Simulation summary

We ran r2SCAN ΔSCF on r2SCAN+rVV10 geometries on a surface Ru atom (bonded to H and 9 Ru, and to Si of the adsorbate; 1.1 Å below the adsorbate-free surface's top heavy atom) beside reacted SiH3(NEt2) (split into C4H11NSi (on O and Ru) and 2 × H (on Ru)) on Ru(0001) surface with a 1/4 ML p(2×2) oxygen adlayer in hcp hollow sites (surface coverage 0.99 nm⁻²) (remark: its lab check passed, but had no case like this; other products may be lower) and found that its Ru 3d5/2 binding energy (referenced to the Fermi level, calibrated to one measured line) is 279.66 eV, its Ru 3d5/2 chemical shift referenced to the substrate's own Ru 3d5/2 line is -0.33 eV, its ΔBE_initial(Ru 3d5/2) vs. substrate peak is -0.49 eV and its final-state relaxation term in BE(Ru 3d5/2) − BE(substrate Ru 3d5/2) is 0.16 eV.